In2Ru3La5 (I2_13)
functional: r2SCAN meta-GGA
bulk modulus: 64 GPa

TaNb3C4 (Cmmm)
functional: r2SCAN+DMFT at 600 K with a fixed double counting
magnetic-ion contribution to the states at the poorer edge of the DMFT gap (0 if there is no gap or a wide band sets it): 0.00 %

SnNaTe (P-3m1)
functional: optB86b-vdW
cell volume per atom: 37.6 A^3/atom

W3TaZr2C3 (P4/mmm)
functional: r2SCAN meta-GGA
total magnetic moment per atom: 0.00 Bohr magnetons per atom

ordered W0.5Mo0.5N2 (P-6m2)
functional: r2SCAN meta-GGA
crystal density: 9.80 g/cm3

Na6Cd2O2(O2)3 (R3m)
functional: HSE06 hybrid DFT
calculated min. direct gap: 1.57 eV
calculated Eg (with SOC): 1.56 eV

FeYbSiO5 (P-1)
functional: r2SCAN meta-GGA
crystal density: 6.34 g/cm3
E_coh: 5.95 eV per atom
N(EF): 0.535 per eV per atom

CuAu-type BiNa
functional: r2SCAN+rVV10
total magnetic moment per atom: 0.00 Bohr magnetons per atom